{"formula": "In2SbP", "sg": "P-4m2", "xc": "SCAN", "energy relative to the composition-weighted average of InP and InSb in their F-43m forms [meV atom⁻¹]": 57.58}